Computed values

## Ca2Ni2Au (space group Immm), 197Au Mössbauer spectrum
r²SCAN results
quadrupole splitting (Au): 2.82 mm/s
field gradient Vzz (Au): 24.2 ×10²¹ V/m²
field gradient's asymmetry (Au): 0.80

## tetragonal Rh₃IrIn₄ (space group P4/mmm), 193Ir Mössbauer parameters
r²SCAN results
quadrupole splitting (Ir): 0.80 mm/s
field gradient Vzz (Ir): 5.21 ×10²¹ V/m²
field gradient's asymmetry (Ir): 0.00

## hexagonal AuSc₃N₂ (space group P6₃/mmc), 197Au Mössbauer parameters
r²SCAN results
quadrupole splitting (Au): -2.77 mm/s
field gradient Vzz (Au): -26.1 ×10²¹ V/m²
field gradient's asymmetry (Au): 0.00

## triclinic RbAuBr₆ (space group P1̄), 197Au Mössbauer parameters
r2SCAN+rVV10 results
quadrupole splitting (Au): 0.70 mm/s
field gradient Vzz (Au): 5.76 ×10²¹ V/m²
field gradient's asymmetry (Au): 0.97